First-principles data

Ti2Mo4ZnSnC4 (P-6m2) by r2SCAN meta-GGA → crystal density 7.87 g/cm3, cohesive energy Ec 5.95 eV atom⁻¹, density of states at the Fermi level 0.588 per eV per atom